Calculated properties

formula & space group & case & functional & remark & result \\
\hline
Cs$_2$PdS$_2$ & Cmc2$_1$ & biaxially strained by -3.6% in the (100) plane & r2SCAN & doubtful: two programs disagree under PBEsol & energy relative to the unstrained cell 18.83 meV/atom \\
trigonal LiNbO$_3$ & - & shear strain of +6.75% between the [0001] and [11$\bar{2}$0] directions & PBEsol & - & energy relative to the unstrained cell 9.397 meV/atom; shear stress 4.372 GPa \\
Na2Li2MgZnTe4 & Cm & +1.2% uniaxial strain along [010] & PET-OMAD-S (machine-learned potential) & - & energy relative to the unstrained cell 0.443 meV/atom; uniaxial stress, positive in tension 0.460 GPa \\
NiCu$_6$ & C2/m & +1.5% [010] uniaxial strain, lateral dimensions fixed & GFN1-xTB (tight binding) & - & energy relative to the unstrained cell 1.304 meV/atom; uniaxial stress, positive in tension 1.387 GPa \\